DFT results

ωB97X-D3(BJ) gives the transition state of the gas-phase addition CrO2Cl2 + H2 → Cr(OH)2Cl2 (singlet path) a breaking-bond distance r(H–H) of 0.96 Å, a H-H Mayer bond order (breaking bond) of 0.54, a length of the developing hydrogen–oxygen bond of 1.39 Å and a H–O Mayer bond order (forming bond) of 0.32.

r2SCAN gives interstitial Cu in ZrO2 (Pca21) a dNN(Cu–O) at q = +3 of 1.81 Å, a dNN(Cu–O) at q = +2 of 1.86 Å and a dNN(Cu–O) at q = -1 of 2.01 Å.

HSE06 predicts that a Si dangling bond (backed by two Ge and one Si) near the interface of HfO2/SiO2 on Si0.75Ge0.25(001) strained to Si (0.6 Å into the Si0.75Ge0.25 from interface 4, the lower (001) face of Si0.75Ge0.25 against SiO2, total charge 0, reaction: Si-H + HF → Si-F + H2) (remark: one path at one site in one model; not checked against measurements) has a forward reaction barrier of 1.73 eV.

HSE06 on r²SCAN geometries gives a Ga atom (bonded to 4 O at 1.84 to 1.92 Å) in a-InGaZnO4 (cooling rate 270 K/ps) (pristine structure from quench run 5) (remark: such values missed their lab check; a learned potential made the glass) a C_Q(⁷¹Ga) of 24.4 MHz.

ωB97M-V//r²SCAN+rVV10 predicts that HfCl4 on mono-Cl-terminated Ge(100)-(2×1), both dimer atoms carrying one Cl each (0.78 intact molecules per nm²) (remark: not checked against measurements) has an adsorption energy E_ads (negative = exothermic) of -0.56 eV.

r²SCAN-D4/SMD//B3LYP-D4 predicts that the aqueous cleavage of the Si-O bond of Si(NH2)3-OSiH3 (a cluster model of silicon oxynitride) by HF (3 further explicit waters, etchant at 1 mol/L, associative path) (remark: this method missed its lab check; probably overstates the barrier, as another protonated group would leave first) has an effective activation Gibbs energy at 25 °C (maximum rise above the lowest preceding minimum, reactants and off-path minima included) of 75.6 kJ/mol and a common logarithm of the transition-state theory (TST) rate per bond per second in 1 molar etchant at 25 °C of -0.5.

scalar-relativistic LDA predicts that a neutral N atom interacting with a neutral Sr atom in vacuum (lowest-lying state found, measured from the free-atom dissociation limit) (remark: not checked against measurements) has an interatomic potential at 1.6 Å of -0.766 eV, an interatomic potential at 1.8 Å of -2.199 eV and an interatomic potential at 2 Å of -2.345 eV.

transition-state theory on HSE06-D3(BJ)//r²SCAN+rVV10 predicts that the reaction O-H* + AlMe2Cl → O-AlMeCl* + CH4 (first ligand exchange) on hydroxylated monoclinic HfO2(001) with 7.6 bridging OH/nm² (in-plane supercell area 1.06 nm²) (remark: r2SCAN+rVV10 missed its lab check on barriers) has a log10(k/s⁻¹) from the adsorbed state at 100 °C of 7.5, a log10(k/s⁻¹) from the adsorbed state at 200 °C of 8.6, a log10(k/s⁻¹) from the adsorbed state at 300 °C of 9.4 and a log10(k/s⁻¹) from the adsorbed state at 400 °C of 9.9.

RPBE//r²SCAN+rVV10 predicts that the removal of one surface atom as SiCl4(g) on β-Si3N4(10-10) slab, initially unpassivated, carrying adsorbed chlorine at an areal density of 13.6 atoms/nm² (1.32 nm² slab cell) (remark: not checked against measurements; a rebuilt layer, which a real surface needn't reach; an upper bound) has a lowest removal energy found among the sites, with any ligands supplied by the surface of 0.96 eV.

PBEsol (partly with r²SCAN force constants) + T-matrix and Boltzmann transport predicts that a F interstitial (F_{i}) in α-Al2O3 (R-3c) (q = -1, defect density 1×10²⁰ cm⁻³, without phonon-carrier scattering) (remark: the same calculation in r2SCAN missed its lab check on dopants that give free carriers; the defect's scattering is probably a little low) has a lattice thermal conductivity perpendicular to the c axis at 300 K of 30.4 W/m-K and a c-axis lattice thermal conductivity κL at 300 K of 31.1 W/m-K.

HSE06-D3(BJ)//r²SCAN+rVV10 predicts that a neutral Bi atom on Si's site in Cl-covered Si(001)-2×1 (2.36 nm² cell) (remark: r2SCAN+rVV10 missed its lab check; its electronic state is in doubt) has a ΔE_seg (L9 → L6), <0 favourable of 0.02 eV and a segregation energy from the ninth atomic layer to the top atomic layer, with that site's Cl gone to the gas as ½ Cl2 (negative if favourable) of -0.09 eV.

harmonic transition-state theory on rev-vdW-DF2 gives the reaction Rh(C2H4)2(acac)* + O* → Rh(C2H4)2* + CH3C(O)2CHC(CH3)O* on Rh(111) (acac: acetylacetonate) (remark: this method missed its lab check on barriers; only an estimate, as no saddle converged) a log10 of the forward reaction rate per site in s⁻¹ at unit coverages and 200 °C of -2.5, a log10 of the forward reaction rate per site in s⁻¹ at unit coverages and 300 °C of 0.5, a log10 of the forward reaction rate per site in s⁻¹ at unit coverages and 400 °C of 2.5 and a log10 of the backward rate constant in site⁻¹ s⁻¹ at 300 °C and unit coverages of 6.2.

optB88-vdW//rev-vdW-DF2 gives Sc(CH3C(CH2)CH3)Cl2* → ScCl2* + CH3C(CH2)CH3* on the Al/Sc-terminated Al3Sc(111) surface (remark: this method puts whole depositions too far uphill) a reaction energy at infinite separation of the adsorbed species of 0.43 eV.

LDA on r²SCAN+rVV10 geometries gives paired Al_Hf and V_O at the 180° DW on (010) in o-Hf0.5Zr0.5O2 (Pca2_1) (Pbca-type DW (tetragonal-mode reversal, no polar-layer shift), alternating (001) cation planes, charge state +1, complex at (0, 0, 0) and (0.25, -0.25, 0.25) of the nonpolar parent, 3-coordinate O site, 53 Å² of DW per complex, DW migration with O crossing the cation plane) (remark: not checked against measurements) a DW migration barrier, defect-free, same wall area of 0.766 eV.

r²SCAN-D4//ωB97X-D3(BJ) gives gaseous AlCl2(dmae) (name: dichloro(2-dimethylaminoethoxo)aluminium) (remark: not checked against measurements) a vertical IE of 9.28 eV and an adiabatic IP of 8.99 eV.

vdW-DF2 predicts that SiH2Cl2 adsorbed on the clean Ni(111) surface (coverage 1.20 per nm², reacted: split into SiHCl (on Ni), H (on Ni) and Cl (on Ni), 1 Si-H and 1 Si-Cl bonds opened) (remark: the same calculation in r2SCAN+rVV10 missed its lab check) has a reactive adsorption energy from the gas (negative if exothermic) of -1.12 eV.

ωB97X-D3(BJ) predicts that gaseous TiCl(NH3)⁻ (triplet, anion of: amminechlorotitanium) has a Ti-Cl internuclear distance of 2.367 Å, a Ti-N internuclear distance of 2.224 Å and a Cl–Ti–N angle of 180 °.

HSE06 gives a dangling bond on a Ge atom back-bonded to two Ge and one Si, near the interface between SiO2 and unstrained Si0.25Ge0.75(001) (0.5 Å from interface 2 on the Si0.25Ge0.75 side) (remark: one site in one model) an integrated spin density in charge state -1 of 0.00 μB, a shortest bond distance from the Ge atom, to a neighbouring Si, charge state -1 of 2.504 Å and an atomic charge of Ge in the intrinsic atomic orbital basis, charge state -1 of -0.24 e.

r²SCAN on r²SCAN+rVV10 geometries gives a Cl atom (in BCl2; bonded to B, and to Mo of the surface) of the adsorbed product of the step BCl3 → BCl2* + Cl* on uncovered (110) face of molybdenum (surface coverage 0.89 nm⁻²) (remark: the product may have lower forms) a ground-state q_Bader(Cl) of -0.70 e, a final-state Bader charge of Cl, including the core-hole charge of -0.10 e and an increase in the adsorbate's Bader electron population with the core hole (an overestimate of the charge transfer) of 0.70.

PBEsol at r²SCAN's lattice gives a Te–H defect pair (Te_{Si}–H_{i}) in Si (charge +1, C3v symmetry, local vibrational mode: the 2nd highest of 2, a bend or wag of H across its bond to Si, 2-fold degenerate) a harmonic frequency calculated in the 64-atom host supercell with one k-point of 751 1/cm.

HSE06 gives N occupying the oxygen site in amorphous 1:4:1 In-Ga-Zn oxide (O site originally coordinated by two Ga (1.87, 2.10 Å) and one In (2.18 Å), Fermi level at the CBM, referenced to ½N2 and ½O2) (remark: a learned potential made the glass; not checked against measurements, and a related check on crystals missed; a single hole may be bound too weakly; one site in one model) an E_form, charge state 0 of 4.29 eV.

ωB97M-V//ωB97X-D3(BJ) gives the gas-phase dissociative ionization e⁻ + Hf(OiPr)3 → Hf(OiPr)2 + OiPr⁺ (rearranged) + 2 e⁻ (remark: not checked against measurements) a minimum energy thermochemically required for the reaction at 0 K of 10.39 eV.

scalar-relativistic Hartree-Fock predicts that a neutral K atom interacting with a neutral Fe atom in vacuum (lowest-energy state found, separate α and β spatial orbitals) (remark: unlike r2SCAN's) has an excess of α over β electrons at an interatomic distance of 1.3 Å of 3, an excess of α over β electrons at an interatomic distance of 1.4 Å of 3, an excess of α over β electrons at an interatomic distance of 1.5 Å of 3, an excess of α over β electrons at an interatomic distance of 1.6 Å of 3, an excess of α over β electrons at an interatomic distance of 2 Å of 5 and an excess of α over β electrons at an interatomic distance of 2.2 Å of 5.

HSE06 + Boltzmann transport with a constant mean free path predicts that LaMg4Cu (P-62m) (DFT-r2SCAN optimised crystal structure) (remark: not checked against measurements) has a transverse orbital magnetoresistance Δρ/ρ at Bλ = 100 T nm (averaged over three axes) of 4.4 %, a transverse orbital magnetoresistance Δρ/ρ at Bλ = 1000 T nm (averaged over three axes) of 87 %, an orbital Δρ/ρ (B ∥ I, three-axis average, Bℓ = 100 T nm) of 2.5 % and an orbital Δρ/ρ (B ∥ I, three-axis average, Bℓ = 1000 T nm) of 37 %.